{"formula": "TiNbRu4IrAl3", "sg": "Amm2", "case": "-0.75% biaxial strain in the (100) plane", "xc": "DFT (r2SCAN)", "atomic volume [Å³/atom]": 14.0}